DFT results

With MACE-MPA-0 (machine-learned potential), we obtain for In2ScGaO6 in P-6m2 a bulk modulus of 152 GPa.